hexagonal tantalum digermanide (TaGe2) (space group P6222, no. 180), r2SCAN-optimized geometry
functional: LAK + Boltzmann transport with a constant relaxation time
remark: the same calculation in r2SCAN missed its lab check on Hall coefficients for a constant mean free path
ordinary Hall coefficient for B ∥ a and ωcτ ≪ 1 at 295 K (RH < 0 for electrons): 0.691 ×10⁻¹⁰ m³/C
initial slope dρ_H/dB of the ordinary Hall resistivity at 295 K for B ∥ c (negative if electron-like): 1.29 ×10⁻¹⁰ m³/C
direction-averaged ordinary low-field Hall coefficient RH at 295 K (negative for electrons): 0.892 ×10⁻¹⁰ m³/C

cubic LuPd3 (space group Pm-3m, no. 221), r2SCAN-optimized geometry
functional: r2SCAN + Boltzmann transport with a constant relaxation time
remark: this method missed its lab check on Hall coefficients for a constant mean free path
ordinary low-field Hall coefficient RH at 295 K (negative for electrons): 1.23 ×10⁻¹⁰ m³/C

tetragonal LuZn12 (space group I4/mmm, no. 139), r2SCAN-optimized geometry
functional: r2SCAN + Boltzmann transport with a constant relaxation time
remark: this method missed its lab check on Hall coefficients for a constant mean free path; the mean Hall coefficient's sign depends on the scattering that is assumed
ordinary Hall coefficient for B ∥ a and ωcτ ≪ 1 at 295 K (RH < 0 for electrons): -2.33 ×10⁻¹⁰ m³/C
initial slope dρ_H/dB of the ordinary Hall resistivity at 295 K for B ∥ c (negative if electron-like): 1.16 ×10⁻¹⁰ m³/C
direction-averaged ordinary low-field Hall coefficient RH at 295 K (negative for electrons): -1.17 ×10⁻¹⁰ m³/C

anti-CdI2-type tantalum hemicarbide, r2SCAN-optimized geometry
functional: r2SCAN+SOC + Boltzmann transport with a constant relaxation time
remark: the same calculation in r2SCAN missed its lab check on Hall coefficients for a constant mean free path
ordinary Hall coefficient for B ∥ a and ωcτ ≪ 1 at 295 K (RH < 0 for electrons): -44.7 ×10⁻¹⁰ m³/C
initial slope dρ_H/dB of the ordinary Hall resistivity at 295 K for B ∥ c (negative if electron-like): -30.7 ×10⁻¹⁰ m³/C
direction-averaged ordinary low-field Hall coefficient RH at 295 K (negative for electrons): -40.0 ×10⁻¹⁰ m³/C